First-principles data

We ran r2SCAN+rVV10 on the (1 0 0) surface of monoclinic C8H6Br2Cl2CuN4 [P2_1/c] (terminated by Br over Cl, from the bulk band edges) and found that its electron affinity is 5.26 eV. We ran HSE06 hybrid DFT on a Ca-on-Sc antisite defect (Ca_{Sc}) in orthorhombic CaSc2S4 [Pnma] (4c site (0.06, 0.25, 0.39)) (remark: further charges may be stable) and found that its (0/-) level relative to the valence band maximum is 0.03 eV and its (0/-) level's depth below the conduction band minimum is 2.24 eV. When a vacant O site (Vac_{O}) in monoclinic Y3ONS2 [C2/m] is calculated with r2SCAN with HSE06 band edges (remark: further charges may be stable), the photoluminescence linewidth at 300 K for recombination of a valence-band hole with the defect in charge state +1 is 0.50 eV. When a configurationally random alloy of Cu3As0.5Fe0.5S4 [I-42m] is calculated with r2SCAN meta-GGA, the volume is 17.9 A^3/atom. We ran r2SCAN+rVV10 on the (2 0 -1) surface of monoclinic Sc5Se8 [C2/m] (terminated by half a layer of Sc over 3 Se) and found that its isotropic surface stress f (tensile positive) is 0.0 N/m. We ran r2SCAN+rVV10 with HSE06 band edges on C on N's site in Ba3Sr3Sb2N2 [P63/mmc] and found that its photoluminescence linewidth at 300 K for recombination of a valence-band hole with the defect in charge state -1 is 0.31 eV. We ran HSE06 hybrid DFT on the (0 0 1) surface of tetragonal Ca3MgTe4 [P4/mmm] (terminated by CaTe over CaTe and MgTe, from the bulk band edges) and found that its electron affinity is 2.77 eV. When a configurationally random alloy of Cr0.25Fe0.75B4 [Pnnm] is calculated with r2SCAN meta-GGA, the ⟨dNN(Cr–B)⟩ is 2.15 Å and the ⟨dNN(Fe–B)⟩ is 2.14 Å.